Calculated properties

| compound | case | method | remark | reactive adsorption energy from the gas (negative if exothermic) [eV] |
|---|---|---|---|---|
| GeCl₄ on a clean silicon (100) surface, p(2×2) reconstruction with asymmetric (buckled) dimers | coverage 0.85 per nm², reacted: split into GeCl2 (on Si) and 2 × Cl (on Si), 2 Ge-Cl bonds opened | r2SCAN+rVV10 | this method missed its lab check; other products may be lower | -4.94 |
| SiH2(NHtBu)2 adsorbed on bare Ru(0001) | coverage 0.63 per nm², reacted: split into SiC8H21N2 (on Ru) and H (on Ru), 1 Si-H bond opened | r2SCAN+rVV10 | this method missed its lab check; other products may be lower | -4.34 |